{"compound": "SrCuP", "space_group": "P-6m2", "system": "(11-20) surface, 14.1 Å film", "method": "HSE06 hybrid DFT", "remark": "doubtful", "EA [eV]": 2.7}
{"compound": "SrGeF", "system": "(11-20) surface slab, ca. 8 Å thick, in the ordered crystal's own setting, outermost Ge sites occupied by Pb", "method": "HSE06 hybrid DFT", "remark": "doubtful", "EA [eV]": 3.0}
{"compound": "monoclinic BiAs3Se6(010) slab", "space_group": "No. 11", "system": "5.7 Å thick", "method": "DFT-LDA", "EA [eV]": 4.9}
{"compound": "L12 Pt3Ag", "space_group": "Pm-3m", "system": "Au substituting for Pt, 1 in 24", "method": "DFT (PBEsol)", "density of states N(E) averaged over approximately EF ± 0.4 eV [states/eV per atom]": 0.866}